First-principles data

At the PBEsol level, ordered InP0.6Sb0.4 in C2 shows an enthalpy of formation of -0.13 eV atom⁻¹.
According to MS0, the (0001) surface of Ru3Co in P63/mmc (6.2 Å film) (remark: doubtful: it includes the strain energy of another functional's geometry) has a surface energy σ of 2.85 J m-2.
At the PBEsol level, Li2SiTeSe2 in Cmc2_1 shows a volumetric mass density of 3.679 g/cm³, a mean nearest-neighbour distance of 2.384 angstrom, a cell length a of 12.11 angstrom, a b of 7.258 angstrom, a c-axis lattice parameter of 6.729 angstrom and an average distance from Te to its 4 nearest neighbors of 2.689 angstrom.
According to HISS, a (001) slab of TiSnS4 in P2_1/c (6.1 Å thick film) (remark: doubtful: it includes the strain energy of another functional's geometry) has a surface energy σ of -0.29 J m-2.
According to PBEsol, Ti on the Sc site in Mg2Sc3Pd3 in P6_3/mcm (1 in every 12 substituted) has a near-Fermi-level density of states (DOS, window half-width ≈ 0.4 eV) of 0.761 states/eV per atom.
According to PBEsol, a (100) slab of Au3SbBi2 in Cmcm (13.6 Å thick film) has a theoretical E_g of 0.00 eV.
At the r2SCAN level, Ag on the Pd site (4-fold site) in MgLa2Pd3As4 in C222 (1 in every 9 substituted) shows a near-Fermi-level density of states (DOS, window half-width ≈ 0.4 eV) of 0.285 states/eV per atom.
At the LDA level, ZnInF6 in R-3 (remark: doubtful: it includes the strain energy of another functional's geometry) shows an enthalpy of formation of -2.17 eV atom⁻¹.